Computed values

RaThBr6 (space group P4_2/mcm) | HSE | calculated smallest direct gap: 5.09 eV
LiAlSiS4 (space group I-4) | HSE | calculated smallest direct gap: 4.28 eV
CaCO3 (space group R3m) | HSE | calculated smallest direct gap: 6.40 eV | density ρ: 2.86 g/cm^3 | energy above the lowest-energy combination of other phases: 72 meV per atom; vs experiment: CaCO3 (phase not stated): density 2700 kg/m³ (biological mineral)
Ra2ZnSi2O7 (space group P-421m) | r²SCAN | calculated smallest direct gap: 4.38 eV
BaLa2O4 (space group Cmcm) | HSE | calculated smallest direct gap: 4.06 eV
Cs2NaCrCl6 (space group Fm-3m) | r²SCAN+U+rVV10 | calculated smallest direct gap: 2.81 eV
CsPaS3 (space group P6_3/mmc) | HSE | calculated smallest direct gap: 2.22 eV
Li5ON (space group P-6m2) | HSE | calculated smallest direct gap: 2.42 eV
LiAlO2 (space group I-42d) | HSE | calculated smallest direct gap: 7.15 eV
dehydroxylated pyrophyllite (Al2Si4O11) (space group P-1) | HSE | calculated smallest direct gap: 6.13 eV
PdTeCl (space group C2/m) | HSE | calculated smallest direct gap: 1.95 eV
Ba2CdH6 (space group Fm-3m) | HSE | calculated smallest direct gap: 2.52 eV
Cs2BiInI6 (space group Fm-3m) | HSE | calculated smallest direct gap: 0.70 eV
TiVO4 (space group P2_12_12_1) | HSE | calculated smallest direct gap: 2.21 eV | density ρ: 5.04 g/cm^3
HgAuI3 (space group P21), no spin | r²SCAN+rVV10 | calculated smallest direct gap: 1.81 eV
Cs2NaLuF6 (space group Fm-3m) | r²SCAN | calculated smallest direct gap: 7.02 eV